According to DFT (PBEsol), Sc5Mo2 (space group I4/mmm) has a total magnetic moment per atom of 0.00 Bohr magnetons per atom.
According to r2SCAN+rVV10, HfNiBi (space group Pmma) has a computed band gap Eg of 0.00 eV.